{"compound": "Sb-substituted Ge (Fd-3m, dopant site fraction 3.12%, dopant density 1.4×10²¹ cm⁻³)", "system": "neutral dopants on a regular lattice, r2SCAN cell of the dopant-free crystal, SOC off, L valley used for the CBM", "method": "TASK on r²SCAN geometries", "remark": "the same calculation in HSE06 missed its lab check", "rise of the absorption edge (undoped host with as many electrons in rigid bands) [eV]": 0.694, "optical effective mass (undoped host with as many electrons in rigid bands) [m_e]": 0.194, "unscreened plasma energy (undoped host with as many electrons in rigid bands) [eV]": 3.11}
{"compound": "interstitial Na atom in sp²-bonded a-BN", "system": "E_F at midgap", "method": "DD-PBE0 on r²SCAN geometries", "remark": "not checked against measurements; the glass is a bond-switching model", "most stable charge state [e]": 1}
{"compound": "pyrrolidine adsorbed on α-cristobalite SiO2(101) with 4.9 single silanols per nm²", "system": "coverage 0.61 × 10¹⁴ cm⁻², molecular state", "method": "r²SCAN+rVV10", "net Bader charge on the adsorbate [e]": 0.15, "vacuum level shift on adsorption [eV]": -0.48}
{"compound": "Rh", "space_group": "Fm-3m", "system": "freestanding 1.14 nm (100) film, 6-atomic-layer slab, ordered N adsorption on the top side at 6.9 × 10¹⁴ atoms/cm², conduction along [011] at 300 K, site-projected within atomic spheres", "method": "DFT (r2SCAN)", "share of the ballistic conductance (layer 6 from the top) [%]": 18.7}
{"compound": "a-InGaZnO4 at a low density of 4.75 g/cm³", "system": "H atom (of a hydroxyl; nearest O at 0.966 and 2.39 Å; its O has Zn at 2.00 Å (which has 3 O), In at 2.20 Å (5 O), In at 2.36 Å (6 O)) at interstitial H (charge -1; as a hydroxyl; nearest metals Zn at 2.4 Å, In at 2.7 Å, In at 2.8 Å, Zn at 2.9 Å and In at 2.9 Å)", "method": "DFT (r2SCAN)", "remark": "such values missed their lab check, which had only other elements; a learned potential made the glass; metals trap two of the electrons, and in HSE06 such forms are almost never as stable as charge +1; includes a lasting rearrangement of the glass", "quadrupole coupling C_Q of ²H [MHz]": 0.303, "field-gradient asymmetry η": 0.02}
{"compound": "product complex (PC) for the ligand exchange Hf(CH3O)4(g) + AlH3(g) → HfH(CH3O)3(g) + AlH2(CH3O)(g)", "system": "calculated as a singlet", "method": "ωB97X-D3(BJ)", "entropy at 298 K and 1 bar relative to the separated reactants [J/(mol K)]": -152.9, "O-Al distance (additional bond between the two reactants) [Å]": 1.83, "O-Al Mayer bond order (additional bond between the two reactants)": 0.65, "total Hirshfeld charge on the first reactant's atoms [e]": 0.16}
{"compound": "cyclo[CH2CH2CH2CH2CH2] adsorbed on Ni(111)", "method": "RPBE//rev-vdW-DF2", "remark": "the same calculation in rev-vdW-DF2 missed its lab check", "adsorption energy (negative if bound) [eV]": 0.32, "formation energy (against CH4(g) and H2(g)) [eV]": 4.43}
{"compound": "α-AlF3(01-12) at the pentacoordinated surface site", "system": "top Al atom (originally bonded to 5 F) carrying 2 NH2 (the surface has 2 F fewer), surface unit cell of 1.92 nm²", "method": "r²SCAN+rVV10", "Bader charge of the Al atom [e]": 2.61, "total Bader charge of the ligands [e]": -1.56, "outward displacement of the Al atom [Å]": 0.16, "length of the Al atom's shortest bond to the surface [Å]": 1.81, "number of the Al atom's remaining bonds to the surface": 4}
{"compound": "clean Co(0001)", "system": "bis(ethylcyclopentadienyl)ruthenium adsorbed, 0.84 nm² surface unit cell", "method": "r²SCAN+rVV10", "remark": "a lower, reacted state exists; crowded by its periodic images", "change in the cell's dipole moment on adsorption (positive if its positive end points outward) [e Å]": 0.79, "change in work function on adsorption [eV]": -1.69, "zero-point correction to the adsorption energy [eV]": -0.08, "harmonic entropy of adsorption (250 °C, 1 bar) [J/(mol K)]": -184}
{"compound": "cyclo[CCHCHCHCH] adsorbed on Si-terminated CoSi2(111) precovered with 16.1 Si per nm²", "system": "1.12 nm² surface supercell", "method": "rev-vdW-DF2", "net Bader charge on the adsorbate [e]": -1.20, "work function change on adsorption [eV]": -0.55, "highest harmonic wavenumber of the adsorbate [cm-1]": 3129}
{"compound": "rutile TiO2 with 1 Si for Ti in 8 formula units", "system": "(110) film clamped to the lattice of RuO2, space group P1", "method": "DFT-PBEsol", "remark": "not checked against measurements; for one orientation of the dopants", "lowest zone-center optical phonon (24-atom cell, no LO-TO splitting) [cm-1]": 27, "highest zone-center optical phonon (24-atom cell, no LO-TO splitting) [cm-1]": 813}
{"compound": "ZrO2", "space_group": "Pca21", "system": "In on Zr's site", "method": "DD-RSH-CAM", "remark": "this method missed its lab check", "transition level above valence band (+1/-1) [eV]": 1.61, "transition level below conduction band (+1/-1) [eV]": 4.85}